Computed values

We ran r2SCAN+rVV10 on MoCl5 adsorbed on a-SiO2 in the dried state (surface concentration of free OH: 1.4/nm²) with Si sites that are strained and exposed (A = 1.45 nm² per cell) (remark: not checked against measurements; one patch of a glass that a learned potential made; the slab has a lower form) and found that its E_ads of the molecule (negative = bound) is -0.96 eV. We ran optB88-vdW//r2SCAN+rVV10 on NH3 adsorbed on a full inhibitor layer of bis(dimethylamino)dimethylsilane (bound by SiMe2(NMe2)2 → SiC4H12N* + C2H6N*; 1.3 per nm²) on W (110), bare (A = 1.48 nm² per cell) (remark: r2SCAN+rVV10 missed its lab check on layers' densities and losses) and found that its E_ads of the molecule (negative = bound) is -0.45 eV. We ran HSE06-D3(BJ)//r2SCAN+rVV10 on HfCl4 adsorbed on chlorinated monoclinic HfO2(-111) surface with 2.3 terminal and 6.9 bridging Cl atoms per nm² (A = 1.31 nm² per cell) (remark: not checked against measurements; includes the strain of a crowded layer) and found that its E_ads of the molecule (negative = bound) is -0.78 eV. We ran rev-vdW-DF2//r2SCAN+rVV10 on bis(ethylcyclopentadienyl)ruthenium adsorbed on a full inhibitor layer of HCOOH (bound by HCOOH → CHO2* + ½ H2; 6.7 per nm²), less one molecule per cell, on Cu (111), bare (A = 1.48 nm² per cell) (remark: not checked against measurements) and found that its E_ads of the molecule (negative = bound) is -0.84 eV. We ran r2SCAN+rVV10 on tetrakis(dimethylamido)zirconium adsorbed on a full inhibitor layer of bis(dimethylamino)dimethylsilane (bound by SiMe2(NMe2)2 → SiC4H12N* + C2H6N*; 1.1 per nm²) on bare TiN(100) (1.78 nm² cell) (remark: not checked against measurements) and found that its E_ads of the molecule (negative = bound) is -0.87 eV. We ran r2SCAN+rVV10 on tricarbonyl(cycloheptatriene)molybdenum adsorbed on a full inhibitor layer of butylphosphonic acid (bound by BuPO3H2 + OH* → PC4H10O3* + H2O; 5.4 per nm²) on non-crystalline Al2O3 with 7.2 surface OH groups per square nanometer (A = 1.11 nm² per cell) (remark: not checked against measurements; one patch of a glass that a learned potential made; the reference layer relaxed to a lower form; the slab has a lower form) and found that its E_ads of the molecule (negative = bound) is -0.77 eV. When pyrrole adsorbed on Mo (110), bare (A = 1.12 nm² per cell) is calculated with optB88-vdW//r2SCAN+rVV10 (remark: not checked against measurements), the E_ads of the molecule (negative = bound) is -2.12 eV. We ran ωB97M-V//r2SCAN+rVV10 on triethylaluminium adsorbed on NH2/NH-terminated amorphous Si3N4 (4.3 NH2/nm², 4.3 NH/nm²) (A = 1.16 nm² per cell) (remark: not checked against measurements; one patch of a glass that a learned potential made; the slab has a lower form) and found that its E_ads of the molecule (negative = bound) is -1.88 eV. When MoO2Cl2 adsorbed on a full inhibitor layer of trimethoxy(propyl)silane (bound by Si(nPr)(OMe)3 + H* → SiC5H13O2* + CH4O; 2.3 per nm²), less one molecule per cell, on hydroxylated m-ZrO2(-111) with 4.5 bridging OH/nm² (A = 1.33 nm² per cell) is calculated with ωB97M-V//r2SCAN+rVV10 (remark: not checked against measurements), the E_ads of the molecule (negative = bound) is -2.65 eV. When (cyclopentadienyl)tris(dimethylamido)hafnium adsorbed on a full inhibitor layer of isopropanol (bound by iPrOH → C3H7O* + ½ H2; 3.8 per nm²) on Ru (0001), bare (A = 1.57 nm² per cell) is calculated with r2SCAN+rVV10 (remark: not checked against measurements), the E_ads of the molecule (negative = bound) is -0.66 eV.